r²SCAN gives Pd6RhSr12 (space group No. 148) a dNN(Sr–Rh) of 2.90 angstrom and a dNN(Sr–Pd) of 2.99 angstrom. r²SCAN predicts that CuGaPtTi (space group No. 216) has a dNN(Cu–Ga) of 2.65 angstrom and a dNN(Ti–Pt) of 2.65 angstrom. r²SCAN predicts that FeRhPdPt (space group I-4m2) has an E_f of -0.16 eV atom⁻¹. r²SCAN predicts that CaPd4Sb2Zn (space group No. 166) has an ε2 at 0.5 eV excluding the intraband (Drude) term of 41, an ε2 at 0.75 eV excluding the intraband (Drude) term of 34, an ε2 at 1 eV excluding the intraband (Drude) term of 19, an ε2 at 1.25 eV excluding the intraband (Drude) term of 15, an ε2 at 1.5 eV excluding the intraband (Drude) term of 11 and an ε2 at 2 eV excluding the intraband (Drude) term of 17. r2SCAN+rVV10 predicts that BiRb2S4Y (space group No. 10) has a second-order elastic constant C44 of 29.4 GPa, a second-order elastic constant C55 of 29.7 GPa, a second-order elastic constant C66 of 31.8 GPa, a second-order elastic constant C15 of -12.2 GPa, a second-order elastic constant C25 of 12.6 GPa and a second-order elastic constant C35 of 0.2 GPa. r²SCAN gives LaGd3V4O16 (space group C222) an a-axis electron effective mass of 1.1 mₑ, an electron effective mass me* along the b direction of 1.4 mₑ and an effective electron mass in the c direction of 1.4 mₑ. r2SCAN+rVV10 gives As2Au3Na2Rb (space group No. 166) a m* of holes parallel to the (001) plane of 0.20 mₑ and a hole mass parallel to the c-axis of 1.1 mₑ. r²SCAN predicts that Rh3PdSn4 (space group Pm) has a second-order elastic constant C44 of 43.4 GPa, a second-order elastic constant C55 of 72.7 GPa, a second-order elastic constant C66 of 93.5 GPa, a second-order elastic constant C15 of 0.8 GPa, a second-order elastic constant C25 of -1.4 GPa and a second-order elastic constant C35 of 1.7 GPa.